DFT results

| compound | case | functional | remark | segregation energy relative to a substitutional site in bulk TiSi2 (negative = favorable segregation) [eV] |
|---|---|---|---|---|
| Ti substituting for Si at the (131) twin boundary in C54 TiSi2 | substituting for Si 1.4 Å from the boundary plane, one antisite atom per 0.73 nm², with a the shortest axis and c the longest | r2SCAN | not checked against measurements | -0.38 |